Computed values

Ba3ZrTi2O9 [Pmm2, no. 25], biaxially strained by +3.6% in the (001) plane | DFT-PBE | volume 15 Å^3/atom